{"formula": "Al3CO2", "sg": "P3", "xc": "r²SCAN+rVV10", "energy above the convex hull of competing phases [meV atom⁻¹]": 128, "D(EF) [per eV per atom]": 0.05}